single adatom of Pt on a one-layer-thick WS2 sheet, unreacted with the surface / r²SCAN+rVV10 (remark: this method missed its lab check) / single-atom adsorption strength relative to the gas-phase atom (higher = more strongly bound): 2.79 eV